Computed values

Formula; Space group; System; Method; Mean Zr 3d5/2 binding energy with a core hole [eV]; Range of the Zr 3d5/2 binding energies over the sites [eV]
LaZrRh; #129; element: Zr; r²SCAN, with a core hole; 178.98; 0.00